Calculated properties

Within DFT-r2SCAN, a Ga atom (bonded to 4 O; 3.61 Å from the defect) at an O vacancy (charge 0; the missing O was bonded to 1 In and 2 Zn; nearest metals In at 2.0 Å, Zn at 2.2 Å, Zn at 2.6 Å, Ga at 3.1 Å and Ga at 3.3 Å) in low-density amorphous InGaZnO4 (4.75 g/cm³) (remark: not checked against measurements; a learned potential made the glass; includes a lasting rearrangement of the glass; with the core hole its sign may differ) is found to have an initial-state Ga 1s binding-energy shift (relative to its element's mean in the defect-free film) of -0.30 eV and an initial-state Ga 1s binding-energy shift (relative to the same atom without the defect) of -0.18 eV.